r²SCAN predicts that Cu₆Ge (R3̄m, rhombohedral) has an E_f of 0.0 eV per atom.

r²SCAN gives Ag3(SO4)Cl (P-43m) an E_f of -0.9 eV per atom.